Calculated properties

ScBiO4 (Cmmm); HSE; Hill shear modulus 83.80 GPa; aggregate Young's modulus Y (VRH) 216.2 GPa; Poisson's ratio from the Hill-averaged bulk and shear moduli 0.290; longitudinal wave speed c_L in a polycrystal 6.402 km s⁻¹; shear sound speed (polycrystalline) 3.482 km s⁻¹; Debye temperature (elastic) 495.3 K
CdZn4SSe4 (I-4m2); PET-MAD-S 1.6 (machine-learned potential); Hill shear modulus 26.30 GPa; aggregate Young's modulus Y (VRH) 68.91 GPa; single-crystal elastic constant C11 102.2 GPa; single-crystal elastic constant C12 28.14 GPa; single-crystal elastic constant C13 49.71 GPa; single-crystal elastic constant C33 85.11 GPa
GdNiGa (P-62m); SevenNet-0 (machine-learned potential); Hill shear modulus 19.95 GPa; aggregate Young's modulus Y (VRH) 55.84 GPa; single-crystal elastic constant C11 109.9 GPa; single-crystal elastic constant C12 73.28 GPa; single-crystal elastic constant C13 88.71 GPa; single-crystal elastic constant C33 119.0 GPa
Sr2CaAu (Pnma); PET-OMAD-S (machine-learned potential); Hill shear modulus 10.52 GPa; aggregate Young's modulus Y (VRH) 27.15 GPa; Poisson's ratio from the Hill-averaged bulk and shear moduli 0.290; longitudinal wave speed c_L in a polycrystal 2.753 km s⁻¹; shear sound speed (polycrystalline) 1.497 km s⁻¹; Debye temperature (elastic) 149.9 K
As3Se2SCl3 (R3); PBEsol+D3; Hill shear modulus 23.37 GPa; aggregate Young's modulus Y (VRH) 58.75 GPa; frequency of the highest optical mode at Γ in the computed cell 320.6 cm⁻¹; energy relative to the composition-weighted average of AsSeCl and AsSCl in their P3m1 forms 0.791 meV atom⁻¹; Poisson's ratio from the Hill-averaged bulk and shear moduli 0.257
W2MoSe4Te2 (Cm); PET-OMAD-S+D3(BJ) (machine-learned potential); Hill shear modulus 43.74 GPa; aggregate Young's modulus Y (VRH) 109.1 GPa; frequency of the highest optical mode at Γ in the computed cell 313.9 cm⁻¹; Poisson's ratio from the Hill-averaged bulk and shear moduli 0.247
La2Lu2Co2Sn5 (Cm); PET-OMat-S (machine-learned potential); Hill shear modulus 32.45 GPa; aggregate Young's modulus Y (VRH) 83.97 GPa; frequency of the highest optical mode at Γ in the computed cell 223.1 cm⁻¹; energy relative to the composition-weighted average of Lu4Co2Sn5 and La4Co2Sn5 in their C2/m forms 17.78 meV atom⁻¹; Poisson's ratio from the Hill-averaged bulk and shear moduli 0.294; longitudinal wave speed c_L in a polycrystal 3.673 km s⁻¹
Pd2Au2Al (I4/mmm); SevenNet-0 (machine-learned potential); Hill shear modulus 23.86 GPa; aggregate Young's modulus Y (VRH) 67.87 GPa; single-crystal elastic constant C11 158.7 GPa; single-crystal elastic constant C12 128.6 GPa; single-crystal elastic constant C13 146.6 GPa; single-crystal elastic constant C33 174.5 GPa
V2Ru4GaSi (P42/mmc); MACE-MPA-0 (machine-learned potential); Hill shear modulus 115.6 GPa; aggregate Young's modulus Y (VRH) 302.5 GPa; single-crystal elastic constant C11 406.8 GPa; single-crystal elastic constant C12 182.5 GPa; single-crystal elastic constant C13 196.7 GPa; single-crystal elastic constant C33 401.5 GPa
KRhSe2 (C2/m); SOGGA; Hill shear modulus 30.94 GPa; aggregate Young's modulus Y (VRH) 79.22 GPa; Poisson's ratio from the Hill-averaged bulk and shear moduli 0.280; longitudinal wave speed c_L in a polycrystal 4.268 km s⁻¹; shear sound speed (polycrystalline) 2.358 km s⁻¹; Debye temperature (elastic) 277.6 K
Sc6AlGaO (F-43m); SevenNet-0 (machine-learned potential); Hill shear modulus 31.76 GPa; aggregate Young's modulus Y (VRH) 86.94 GPa; frequency of the highest optical mode at Γ in the computed cell 344.7 cm⁻¹; energy relative to the composition-weighted average of Sc6Ga2O and Sc6Al2O in their Fm-3m forms -2.012 meV atom⁻¹; Poisson's ratio from the Hill-averaged bulk and shear moduli 0.368; longitudinal wave speed c_L in a polycrystal 6.331 km s⁻¹
Hf6Zn4InPb (I4/mmm); MACE-MPA-0 (machine-learned potential); Hill shear modulus 36.37 GPa; aggregate Young's modulus Y (VRH) 97.62 GPa; frequency of the highest optical mode at Γ in the computed cell 177.4 cm⁻¹; energy relative to the composition-weighted average of Hf3Zn2In and Hf3Zn2Pb in their P4/mmm forms 4.181 meV atom⁻¹; Poisson's ratio from the Hill-averaged bulk and shear moduli 0.342; longitudinal wave speed c_L in a polycrystal 3.598 km s⁻¹